Computed values

Task: estimate the RPBE result for Si diffusion along the Σ11 (113)[1-10] symmetric tilt grain boundary in fcc Al (remark: the same calculation in r2SCAN missed its lab check).
Answer: Em of the Si–vacancy complex on Al sites, ∥ [1-10] 0.31 eV, Em of the Si–vacancy complex on Al sites, ∥ [33-2] 0.59 eV, Si interstitial/interstitialcy migration energy, [1-10] direction 0.56 eV and Si interstitial/interstitialcy migration energy, [33-2] direction 0.75 eV